Simulation summary

At the r2SCAN+U level, Ag₂CuO₄ [Pc, No. 7] shows an energy of formation of -0.34 eV/atom. At the HSE06 level, ordered Ga₀.₇₅Al₀.₂₅N [P4̄3m, No. 215] shows an energy of formation of -0.78 eV/atom. At the r2SCAN+U level, Tm₂CuFeO₆ [P2₁/c, No. 14] shows an energy of formation of -2.64 eV/atom. At the r²SCAN level, Ca₆CBi₂O [Fm3̄m, No. 225] shows an energy of formation of -1.24 eV/atom. At the r²SCAN level, Li₂PtAs [F4̄3m, No. 216] shows an energy of formation of -0.70 eV/atom. At the r²SCAN level, Li₂MgHf₆Zr₃N₁₂ [P3̄m1, No. 164] shows an energy of formation of -1.81 eV/atom. At the r²SCAN level, Rh₂Sb [Pnma, No. 62] shows an energy of formation of -0.36 eV/atom. At the r²SCAN level, TlYTe₂ [R3̄m, No. 166] shows an energy of formation of -1.26 eV/atom. When ZrO2 (baddeleyite, P21/c) is measured, the formation enthalpy is -258.2 kcal/mol. According to r²SCAN, orthorhombic-I ZrO₂ [Pbca, No. 61] has an energy of formation of -3.73 eV/atom. According to r²SCAN, MgGa₂SiN₄ [I4̄2m, No. 121] has an energy of formation of -0.98 eV/atom. According to r2SCAN+D4, (BF3)(SOF2)(CF4)2 [P1] has an energy of formation of -2.14 eV/atom. According to HSE06, AlTi₂AsO₈ [C222, No. 21] has an energy of formation of -2.59 eV/atom. According to optB86b-vdW, Sn₃Se₄ [R3̄m, No. 166] has an energy of formation of -0.41 eV/atom. According to r2SCAN+rVV10, Sr₃Ag₈TiNb₃O₁₃ [C2, No. 5] has an energy of formation of -2.25 eV/atom. In experiments on TiBr2 (P-3m1), the formation enthalpy is -402 kJ/mol (298.15 K). At the HSE06+D3 level, TiBr₂ [P6₃/mmc, No. 194] (NSP calculation) shows an energy of formation of -1.24 eV/atom. At the PBEsol level, TiTc₂Ga [Fm3̄m, No. 225] shows an energy of formation of -0.28 eV/atom. At the r2SCAN+rVV10 level, In₄ZrTiSe₁₀ [P1, No. 1] shows an energy of formation of -0.89 eV/atom. At the r²SCAN level, K3Pb5ThF17 [P1] shows an energy of formation of -3.04 eV/atom. According to r²SCAN, AlGeTaO₆ [P4₂nm, No. 102] has an energy of formation of -2.71 eV/atom. At the r²SCAN level, AgGa₂AsS₂ [Cmc2₁, No. 36] shows an energy of formation of -0.55 eV/atom. According to HSE06, ordered GeTe₀.₅Se₀.₅ [R3̄m, No. 166] has an energy of formation of -0.08 eV/atom. According to r²SCAN, Re₇Pt [P6̄m2, No. 187] has an energy of formation of -0.10 eV/atom. According to PBEsol, Cu₉Al₃Ge [P4̄3m, No. 215] has an energy of formation of -0.16 eV/atom. According to PBEsol, Ni2CuAs3 [P63/mcm] has an energy of formation of -0.21 eV/atom.